Computed values

Compound, Case, Functional, Remark, Mean bond length of peroxide O bound to 3 cations (at the face with the lower vacuum level) [Å], Mean Bader charge of peroxide O bound to 3 cations (at the face with the lower vacuum level) [e]
T-phase (P42/nmc) Hf0.5Zr0.5O2 (100) film with 8 layers of metal ions and vacuum on both sides, "planes indexed in a 3.6 × 3.6 × 5.2 Å lattice, alternating hafnium and zirconium planes, oxygen adatoms bound as peroxide at 3 per 37 Å² on each face", r²SCAN+rVV10, not checked against measurements; it may have no barrier to the lower form; only metastable, 2.17, -0.79